Simulation summary

A neutral Bi vacancy (VBi) in Sc4BiSe2 (P2_1/m) (28-atom host supercell) was studied in v2-sregTM, where its density of states within about 0.4 eV of the Fermi energy equals 0.761 states/eV per atom.

Within HISS+SOC, the (110) MgHfNiZn surface (F-43m) (8.9 Å slab) is found to have a WF of 4.10 eV.